Calculated properties

dimerized Si(100)-(2×1) with one terminal Si-H bond per dimer atom, etch step (*Si)2(*SiH)Si• + CH3F(g) → (*Si)2(*SiH)SiF + CH3(g) (the dangling bond taking F from CH3F), 1.18 nm² surface cell; transition-state theory on r2SCAN+rVV10 (remark: this method missed its lab check on barriers; semilocal DFT tends to lower or remove radicals' barriers); base-10 logarithm of the reaction rate in s⁻¹ per unoccupied site, starting from the gaseous reactant at 1 Torr and 25 °C -5.8; base-10 logarithm of the reaction rate in s⁻¹ per unoccupied site, starting from the gaseous reactant at 1 Torr and 250 °C -1.6; base-10 logarithm of the reaction rate in s⁻¹ per unoccupied site, starting from the gaseous reactant at 1 Torr and 600 °C 0.8; log10 of the forward rate constant (s⁻¹) at 25 °C, starting from the adsorbed reactant 0.2; log10 of the forward rate constant (s⁻¹) at 250 °C, starting from the adsorbed reactant 5.6
(111) surface of germanium with one H atop every top-layer Ge atom, etch step (*Ge)3Ge(CH3) + HF(g) → (*Ge)2GeF(CH3) + *GeH (HF breaking the Ge-Ge back bond), 1.25 nm² surface cell; transition-state theory on r2SCAN+rVV10 (remark: this method missed its lab check on barriers); log10 of the rate per vacant site in s⁻¹ for barrier crossing from the gas phase, 1 Torr and 25 °C -27.2; log10 of the rate per vacant site in s⁻¹ for barrier crossing from the gas phase, 1 Torr and 250 °C -14.4; log10 of the rate per vacant site in s⁻¹ for barrier crossing from the gas phase, 1 Torr and 600 °C -7.4; base-10 logarithm of the forward rate constant in s⁻¹ at 25 °C, with the adsorbed state as the initial state -20.7
β-Ga₂O₃(010) carrying OH groups at 5.8 per nm² terminal and 5.8 per nm² bridging, reaction O-H* + SiCl4 → O-SiCl3* + HCl (first ligand exchange), 1.37 nm² supercell; transition-state theory on r2SCAN+rVV10 (remark: this method missed its lab check on barriers; a higher saddle may lie on the way); base-10 logarithm of the forward reaction rate (s⁻¹ per vacant site) for the gaseous reactant at 1 Torr and 200 °C 3.8; base-10 logarithm of the forward reaction rate (s⁻¹ per vacant site) for the gaseous reactant at 1 Torr and 300 °C 3.3; base-10 logarithm of the forward reaction rate (s⁻¹ per vacant site) for the gaseous reactant at 1 Torr and 400 °C 3.0
Si₀.₅Ge₀.₅(100)-(2×1) slab with every dimer atom bonded to a single Cl, etch step Cl2(g) → Cl (held as an anion, near the surface but with no covalent bond to it) + Cl (on its neighbour Si and a further Ge), with the surface's Si-Ge parted (the first reaction of Cl2 near the Si-Si back bond of (*Ge)(*Si)SiCl2; once the site has reacted with 1 Cl2), 1.22 nm² surface cell; transition-state theory on RPBE//r2SCAN+rVV10 (remark: r2SCAN+rVV10 missed its lab check on barriers; a higher saddle may lie on the way; another bond may react more easily; includes the strain of a crowded layer; one random arrangement of the alloy); log10 of the rate per vacant site in s⁻¹ for barrier crossing from the gas phase, 1 Torr and 25 °C -21.9; log10 of the rate per vacant site in s⁻¹ for barrier crossing from the gas phase, 1 Torr and 250 °C -11.4; log10 of the rate per vacant site in s⁻¹ for barrier crossing from the gas phase, 1 Torr and 600 °C -5.6
otherwise H-covered 3C-SiC(001)-2×1, reaction C2H2(g) → C2H2* (addition to dangling bonds; one C atom bonds to the bare site) at a bare Si atom, with an H-terminated Si neighbour, 1.52 nm² supercell; transition-state theory on HSE06-D3(BJ)//r2SCAN+rVV10 (remark: r2SCAN+rVV10 missed its lab check on barriers); log₁₀ of the rate of crossing the barrier from the gas, per free site, in s⁻¹, at p = 1 Torr and T = 1100 °C 4.3; log₁₀ of the rate of crossing the barrier from the gas, per free site, in s⁻¹, at p = 1 Torr and T = 1350 °C 4.3; log₁₀ of the rate of crossing the barrier from the gas, per free site, in s⁻¹, at p = 1 Torr and T = 1600 °C 4.3
β-Si₃N₄(0001) with respective NH₂ and NH surface densities of 6.0 and 6.0 nm⁻², reaction Al-N-H* + AlMe3 → Al-N-AlMe2* + CH4 (next cycle's ligand exchange; following N-H* + AlMe3 → N-AlMe2* + CH4 and then N-AlMe2* + NH3 → N-AlMe(NH2)* + CH4 and then N-AlMe(NH2)* + NH3 → N-Al(NH2)2* + CH4; the grafted Al is bonded to one N and two NH2 of the surface), 1.50 nm² supercell; transition-state theory on HSE06-D3(BJ)//r2SCAN+rVV10 (remark: r2SCAN+rVV10 missed its lab check on barriers; other bonds change too); base-10 logarithm of the forward reaction rate (s⁻¹ per vacant site) for the gaseous reactant at 1 Torr and 400 °C 4.5; log_10 k(100 °C) for barrier crossing by the adsorbed reactant (k in s⁻¹) -1.8; log_10 k(200 °C) for barrier crossing by the adsorbed reactant (k in s⁻¹) 1.2; log_10 k(300 °C) for barrier crossing by the adsorbed reactant (k in s⁻¹) 3.2; log_10 k(400 °C) for barrier crossing by the adsorbed reactant (k in s⁻¹) 4.6
(101) surface of α-cristobalite SiO₂ with a single-silanol density of 4.9 nm⁻², etch step (*O)2(*S)SiF + H(g) → (*O)2SiHF + *S• (H• breaking the Si-S back bond, from the Si side; S in place of one of the site's O neighbours), 1.63 nm² surface cell; transition-state theory on HSE06-D3(BJ)//r2SCAN+rVV10 with a ωB97M-V cluster correction (remark: r2SCAN+rVV10 missed its lab check on barriers; a lower path may exist; semilocal DFT tends to lower or remove radicals' barriers); base-10 logarithm of the reaction rate in s⁻¹ per unoccupied site, starting from the gaseous reactant at 1 Torr and 25 °C -6.0; base-10 logarithm of the reaction rate in s⁻¹ per unoccupied site, starting from the gaseous reactant at 1 Torr and 250 °C -1.4; base-10 logarithm of the reaction rate in s⁻¹ per unoccupied site, starting from the gaseous reactant at 1 Torr and 600 °C 1.0
clean GaN(101̄0) with one Mg atom substituted at the nearest same-type surface site not bonded to the reaction site, reaction Ga(CH3)3(g) → Ga(CH3)2* + CH3* (dissociative adsorption; Ga(CH3)2 goes to the N atom and CH3 to the Ga atom) at two bonded surface atoms (bare Ga and bare N), 1.32 nm² surface cell; transition-state theory on rev-vdW-DF2//r2SCAN+rVV10 (remark: r2SCAN+rVV10 missed its lab check on barriers; a lower path may exist); log₁₀ of the rate of crossing the barrier from the gas, per free site, in s⁻¹, at p = 1 Torr and T = 1100 °C 4.4
hydroxylated α-Al₂O₃(0001) with 15.3 bridging OH per nm², reaction O-SiH2(NHtBu)* + H2O → O-SiH2(OH)* + tBuNH2 (co-reactant's ligand exchange; following O-H* + SiH2(NHtBu)2 → O-SiH2(NHtBu)* + tBuNH2; the grafted Si is bonded to one O of the surface), 1.37 nm² supercell; transition-state theory on rev-vdW-DF2//r2SCAN+rVV10 (remark: r2SCAN+rVV10 missed its lab check on barriers); base-10 logarithm of the forward reaction rate (s⁻¹ per vacant site) for the gaseous reactant at 1 Torr and 100 °C -4.0; base-10 logarithm of the forward reaction rate (s⁻¹ per vacant site) for the gaseous reactant at 1 Torr and 200 °C -2.8; base-10 logarithm of the forward reaction rate (s⁻¹ per vacant site) for the gaseous reactant at 1 Torr and 300 °C -2.1; base-10 logarithm of the forward reaction rate (s⁻¹ per vacant site) for the gaseous reactant at 1 Torr and 400 °C -1.5; log_10 k(100 °C) for barrier crossing by the adsorbed reactant (k in s⁻¹) -1.2; log_10 k(200 °C) for barrier crossing by the adsorbed reactant (k in s⁻¹) 1.5
clean GaAs(001)-c(4×4)α surface, reaction H2O(g) → OH* + H* (dissociative adsorption; OH goes to the Ga atom and H to the As atom) at the two atoms of one dimer (bare Ga and bare As), middle dimer in its block, cell area 1.28 nm²; transition-state theory on HSE06-D3(BJ)//r2SCAN+rVV10 (remark: r2SCAN+rVV10 missed its lab check on barriers); log₁₀ of the rate of crossing the barrier from the gas, per free site, in s⁻¹, at p = 1 Torr and T = 400 °C -2.7; log₁₀ of the rate of crossing the barrier from the gas, per free site, in s⁻¹, at p = 1 Torr and T = 550 °C -1.7; log₁₀ of the rate of crossing the barrier from the gas, per free site, in s⁻¹, at p = 1 Torr and T = 700 °C -1.0; base-10 logarithm of the rate constant (s⁻¹) at 400 °C, with the adsorbed state as the initial state 2.5; base-10 logarithm of the rate constant (s⁻¹) at 550 °C, with the adsorbed state as the initial state 4.2; base-10 logarithm of the rate constant (s⁻¹) at 700 °C, with the adsorbed state as the initial state 5.4
LiF(100) surface, ligand transfer F* + NbCl5 → Cl* + NbFCl4, which hands Cl to a top Li atom (originally bonded to 5 F), 1.18 nm² surface cell; transition-state theory on RPBE//r2SCAN+rVV10 (remark: r2SCAN+rVV10 missed its lab check on barriers; a higher saddle may lie on the way; a lower path may exist; this method's largest rise lies between other states); log10 of the rate per vacant site in s⁻¹ for barrier crossing from the gas phase, 1 Torr and 150 °C -4.9; log10 of the rate per vacant site in s⁻¹ for barrier crossing from the gas phase, 1 Torr and 250 °C -3.8; log10 of the rate per vacant site in s⁻¹ for barrier crossing from the gas phase, 1 Torr and 350 °C -3.1
GaSb (110) surface, otherwise clean, reaction AsH3(g) + Cl* → AsH2* + HCl(g) (exchange with a surface group; the molecule's H atom bonds to the surface group's Cl atom, and the rest of the molecule stays on the surface) at a surface Ga atom, with an H-terminated Sb neighbour, 1.58 nm² supercell; transition-state theory on rev-vdW-DF2//r2SCAN+rVV10 (remark: not checked against measurements; the products lie above the transition state); log₁₀ of the rate of crossing the barrier from the gas, per free site, in s⁻¹, at p = 1 Torr and T = 400 °C 1.8; log₁₀ of the rate of crossing the barrier from the gas, per free site, in s⁻¹, at p = 1 Torr and T = 550 °C 2.1; log₁₀ of the rate of crossing the barrier from the gas, per free site, in s⁻¹, at p = 1 Torr and T = 700 °C 2.4; base-10 logarithm of the rate constant (s⁻¹) at 400 °C, with the adsorbed state as the initial state 8.2; base-10 logarithm of the rate constant (s⁻¹) at 550 °C, with the adsorbed state as the initial state 9.1; base-10 logarithm of the rate constant (s⁻¹) at 700 °C, with the adsorbed state as the initial state 9.8
otherwise H-covered AlN(0001), reaction H2(g) + C2H5* → H* + C2H6(g) (exchange with a surface group; the molecule's H atom bonds to the surface group's C atom, and the rest of the molecule stays on the surface) at a surface Al atom, H on three top atoms in four, a neighbouring Al bears H, 1.00 nm² cell; transition-state theory on HSE06-D3(BJ)//r2SCAN+rVV10 (remark: not checked against measurements; a higher saddle may lie on the way); log₁₀ of the rate of crossing the barrier from the gas, per free site, in s⁻¹, at p = 1 Torr and T = 1100 °C 2.1; log₁₀ of the rate of crossing the barrier from the gas, per free site, in s⁻¹, at p = 1 Torr and T = 1350 °C 2.5; log₁₀ of the rate of crossing the barrier from the gas, per free site, in s⁻¹, at p = 1 Torr and T = 1600 °C 2.7
bare (100) facet of MgO, ligand transfer O* + CF4 → O-CF3* + F*, which hands F to a top Mg atom (originally bonded to 5 O), 1.41 nm² surface cell; transition-state theory on r2SCAN+rVV10 (remark: not checked against measurements); log10 of the rate per vacant site in s⁻¹ for barrier crossing from the gas phase, 1 Torr and 150 °C -22.0; log10 of the rate per vacant site in s⁻¹ for barrier crossing from the gas phase, 1 Torr and 250 °C -17.5; log10 of the rate per vacant site in s⁻¹ for barrier crossing from the gas phase, 1 Torr and 350 °C -14.3; base-10 logarithm of the forward rate constant in s⁻¹ at 150 °C, with the adsorbed state as the initial state -14.7; base-10 logarithm of the forward rate constant in s⁻¹ at 250 °C, with the adsorbed state as the initial state -9.7; base-10 logarithm of the forward rate constant in s⁻¹ at 350 °C, with the adsorbed state as the initial state -6.3
hydroxylated bixbyite In₂O₃(111) surface with a bridging OH density of 3.4 nm⁻², reaction OH* + NH3 → NH2* + H2O (surface group's replacement), 1.78 nm² surface cell; transition-state theory on ωB97M-V//r2SCAN+rVV10 (remark: not checked against measurements; the barrier may be largely the molecule's release from another site; the products lie above the transition state); log₁₀ of the rate of crossing the barrier from the gas, per free site, in s⁻¹, at p = 1 Torr and T = 200 °C 1.6; log₁₀ of the rate of crossing the barrier from the gas, per free site, in s⁻¹, at p = 1 Torr and T = 300 °C 1.7; log₁₀ of the rate of crossing the barrier from the gas, per free site, in s⁻¹, at p = 1 Torr and T = 400 °C 1.7; base-10 logarithm of the rate constant (s⁻¹) at 100 °C, with the adsorbed state as the initial state -0.8; base-10 logarithm of the rate constant (s⁻¹) at 200 °C, with the adsorbed state as the initial state 2.1; base-10 logarithm of the rate constant (s⁻¹) at 300 °C, with the adsorbed state as the initial state 4.0
Ge(001)-(2×1):Cl, reaction SiH4(g) + Cl* → SiH3* + HCl(g) (exchange with a surface group; the two bonds swap partners) at a surface Sn atom next to Ge, 2.56 nm² surface cell; transition-state theory on HSE06-D3(BJ)//r2SCAN+rVV10 (remark: not checked against measurements); log₁₀ of the rate of crossing the barrier from the gas, per free site, in s⁻¹, at p = 1 Torr and T = 300 °C -9.1; log₁₀ of the rate of crossing the barrier from the gas, per free site, in s⁻¹, at p = 1 Torr and T = 400 °C -7.3; log₁₀ of the rate of crossing the barrier from the gas, per free site, in s⁻¹, at p = 1 Torr and T = 500 °C -5.9; base-10 logarithm of the rate constant (s⁻¹) at 300 °C, with the adsorbed state as the initial state -1.4; base-10 logarithm of the rate constant (s⁻¹) at 400 °C, with the adsorbed state as the initial state 0.7